S₃Se₃Sn₂Ti (R3), +1% axial strain in the [11-20] direction | HSE06+D3 | calculated minimum direct band gap: 1.278 eV | strain energy per atom: 0.673 meV/atom | uniaxial stress (+ tensile, − compressive): 0.960 GPa